When Fe6CrMo2Mn3 in Immm is calculated with PBEsol+DMFT, the largest paramagnetic-state d-shell local moment at long times is 2.979 μ_B and the maximum equal-time d-shell moment is 3.283 μ_B. When the (100) surface of TaNbW6 in Imm2 (7.9 Å film) is calculated with r²SCAN+SOC (remark: doubtful: it includes the strain energy of another functional's geometry), the γ_surf is 4.04 J m⁻². We ran PBEsol on MgLa2Y in P4mm and found that its formation enthalpy is -0.04 eV per atom. When the (11-20) face of NiSiP2 in P3m1 (8.6 Å film) is calculated with HSE03, the WF is 5.18 eV. We ran r²SCAN on a neutral palladium vacancy defect (Vac_Pd) in ZrPd2Sb in P6_3/mmc (32-atom cell) and found that its N(E) within ~0.4 eV of EF is 0.469 states/eV per atom. When SrCu2SiS4 in I-42m is calculated with DSH, the calculated widest band gap in the vicinity of the Fermi level is 3.123 eV and the calculated highest occupied to lowest unoccupied eigenvalue gap is 3.123 eV. Measurements on SrCu2SiS4 (trigonal) find a band gap of 3.4 eV. We ran r²SCAN on Zr4Zn6Al3Sn3 in Fmmm and found that its atomic volume is 17.9 A^3/atom. We ran HSE06 on Zr3NbTa2Au4 in Amm2 and found that its formation enthalpy is -0.31 eV per atom. When Be6NiZn in R-3m is calculated with HSE12, the calculated band gap is 0.00 eV. We ran rVV10 on a 2D slab of MoVS3Se in Pm (1 layer) and found that its energy of cleavage is 0.48 J m⁻². When a hafnium-for-zirconium substitution (Hf_Zr) (next to 6 C) in Zr8In2C3N3 in P-3m1 (1 in 24) is calculated with r²SCAN (remark: doubtful), the N(E) within ~0.4 eV of EF is 0.254 states/eV per atom. When a lead-for-silver substitution (Pb_Ag) in Y4Ag in I4/m (1 in 5) is calculated with MACE-MPA-0 (machine-learned potential), the substitutional energy is -0.38 eV. We ran TASK on the (010) surface of Ga2Al2NP3 in Cm (9.1 Å film) and found that its electron affinity (EA) is 3.83 eV. We ran PBEsol on Fe3RuCoNi2 in Amm2 and found that its formation enthalpy is 0.12 eV per atom. We ran r²SCAN on the (100) face of CaHfIr in P4/nmm (9.0 Å film) and found that its average nearest-neighbour interatomic distance is 2.701 Å, its extent of the slab's atomic coordinates along the surface normal is 6.771 Å and its minimum nearest-neighbour distance is 2.490 Å. When a neutral O interstitial in SrSn2Te3 in P-3m1 (24-atom cell, from the pure elements) is calculated with MS1 (remark: doubtful: it includes the strain energy of another functional's geometry), the formation energy is -1.78 eV. When the (110) face of RbKNaSb in F-43m (8.6 Å film) is calculated with MS2, the valence band maximum below the vacuum level is 2.23 eV. We ran HSE06 on Ta4IrRuAl6 in P-3m1 (remark: doubtful: it includes the strain energy of another functional's geometry) and found that its formation enthalpy is -0.62 eV per atom. When the (100) face of Ga4GeSb2Te in I-42m (12.1 Å film) is calculated with HSE06, the electron affinity (EA) is 3.67 eV. We ran BEEF-vdW on a film with its surfaces parallel to the (100) planes of YAu (about 11 Å thick, with Ag for the outermost Au) and found that its N(E) within ~0.2 eV of EF is 0.771 states/eV per atom. When a neutral germanium vacancy defect (Vac_Ge) in CrCo2Ge Heusler alloy (32-atom cell, from the pure elements) is calculated with r²SCAN, the formation energy is 4.20 eV. We ran r²SCAN+SOC on Au substituting for Zn in Ti2TaZn6 in P6/mmm (1 in 18) (remark: doubtful: it includes the strain energy of another functional's geometry) and found that its substitutional energy is -0.32 eV. When the (110) face of zircon-type LuCrO4 (4.9 Å film) is calculated with HSE06, the largest local spin magnetic moment μ_spin is 0.852 μ_B. When the (001) face of NiCuTe in P4/nmm (17.3 Å film) is calculated with HSE03, the calculated band gap is 0.00 eV.